Calculated properties

When a wurtzite Al$_{0.67}$Sc$_{0.33}$N(0001) film sandwiched between two Pt(111) electrodes under short-circuit boundary conditions (8 cation planes thick, ordered alloy with zigzag chains of the rarer cation, fcc Pt strained to fit the film, single domain, with 1/3 O added for each outermost cation at its top interface, polarized toward the top interface) is calculated with LDA on r2SCAN+rVV10 geometries (remark: not checked against measurements; an interface reacted; includes any change in the interface's reconstruction), the excess-oxygen formation energy at the initially stoichiometric interface (uncorrected, chemical potential set by O$_{2}$ at 0 K) is -3.47 eV per O added. We ran PBEsol with a finer k-mesh on r2SCAN+rVV10 geometries on (001)-oriented polar orthorhombic Hf$_{0.5}$Zr$_{0.5}$O$_{2}$ (space group Pca2_1) between short-circuited oxygen-terminated RuO$_{2}$(100) electrodes (8 cation planes thick, ordered alloy, rutile RuO2 strained to fit the film, abrupt single-domain model, polarization counted from cubic fluorite, with 1 O added for each outermost cation at its top interface, polarized away from the top interface) (remark: not checked against measurements; an energy is sensitive to spin; the reference film became distorted at an interface; includes any change in the interface's reconstruction) and found that its excess-oxygen formation energy at the initially stoichiometric interface (uncorrected, chemical potential set by O$_{2}$ at 0 K) is 0.51 eV per O added. When a short-circuited Ru(0001)/ZrO$_{2}$(111)/Ru(0001) capacitor with a polar Pca2_1 film (6 cation planes thick, hcp Ru strained to fit the film, abrupt single-domain model, polarization counted from cubic fluorite, with 1 O added for each outermost cation at its top interface, polarized toward the top interface) is calculated with r2SCAN+rVV10 (remark: not checked against measurements; includes any change in the interface's reconstruction), the excess-oxygen formation energy at the initially stoichiometric interface (uncorrected, chemical potential set by O$_{2}$ at 0 K) is -2.72 eV per O added.